Computed values

Q: What does MACE-MPA-0 (machine-learned potential) give for Ga4 Mg1 (No. 87) (remark: without LO-TO splitting)?
A: The top zone-centre optical mode is 196 cm⁻¹.

Q: What does r2SCAN give for La4 Sc1 (No. 166) (at 0.5 GPa) (remark: without LO-TO splitting)?
A: The top zone-centre optical mode is 149 cm⁻¹.

Task: estimate the r2SCAN result for Ga2 Se1 Si1 (No. 122) (remark: without LO-TO splitting).
Answer: top zone-centre optical mode 411 cm⁻¹

Task: estimate the PBEsol result for Ni4 Pt1 Zr1 (No. 216) (remark: without LO-TO splitting).
Answer: top zone-centre optical mode 387 cm⁻¹

Q: What does PBEsol give for Ga2 S2 Se1 (No. 44) (remark: without LO-TO splitting)?
A: The top zone-centre optical mode is 334 cm⁻¹.

Task: estimate the MACE-MPA-0 (machine-learned potential) result for Mo2 Si2 Ti1 Zr1 (No. 107) (with the lattice vectors of TiZrTa2Si2) (remark: without LO-TO splitting).
Answer: top zone-centre optical mode 306 cm⁻¹

Task: estimate the PET-MAD-S 1.6 (machine-learned potential) result for Pb1 Si1 Sn2 (No. 156) (remark: without LO-TO splitting).
Answer: top zone-centre optical mode 427 cm⁻¹

Q: What does PBEsol give for Br1 Cd3 I2 P1 (No. 6) ([010] axis strained uniaxially by -1.5%) (remark: without LO-TO splitting)?
A: The top zone-centre optical mode is 349 cm⁻¹.

Q: What does PET-OMAD-S (machine-learned potential) give for B3P2N (P3m1) (remark: without LO-TO splitting)?
A: The top zone-centre optical mode is 1100 cm⁻¹.

Q: What does HSE06+D3 give for H5NCl2 (Imm2) (at 8 GPa) (remark: without LO-TO splitting)?
A: The top zone-centre optical mode is 3326 cm⁻¹.

Q: What does MACE-MPA-0 (machine-learned potential) give for Au1 Cs1 Hg1 Te2 (No. 67) (remark: without LO-TO splitting)?
A: The top zone-centre optical mode is 186 cm⁻¹.

Q: What does HSEsol give for Ba2 Fe1 In1 O6 (No. 225) (remark: not the ground state; without LO-TO splitting)?
A: The top zone-centre optical mode is 722 cm⁻¹.